[r2SCAN+D3(BJ)] aluminium monotelluride [R3̄m, No. 166], ε_biax = -0.75% in the (0001) plane: out-of-plane strain ε_⊥ for the (0001) orientation = 0.427 %